formula	space group	system	functional	result
KYNb2O6	P4/mmm, #123	-	GGA-PBE	density of states within about 0.2 eV of the Fermi level 0.310 states/eV per atom
rock-salt scandium monosulphide	Fm-3m, #225	-	SCAN	density of states within about 0.2 eV of the Fermi level 0.513 states/eV per atom; mean Fermi velocity 7.530 10⁵ m/s
β-divanadium nitride	-	-	revPBE	density of states within about 0.2 eV of the Fermi level 0.542 states/eV per atom
FeNiB	Ima2, #46	under biaxial strain of +3.6% in the (001) plane	GGA-PBE	density of states within about 0.2 eV of the Fermi level 0.691 states/eV per atom; spin polarisation near the Fermi level -47.84 %; largest spin moment on one atom 2.218 μB; energy relative to the unstrained cell 23.09 meV/atom; mean in-plane stress, positive in tension 11.81 GPa